First-principles data

formula & symmetry & system & theory & surface energy [J/m2] \\
\hline
Rh4Ni & Immm & (001) surface, 19.7 Å film & PBEsol & 2.84 \\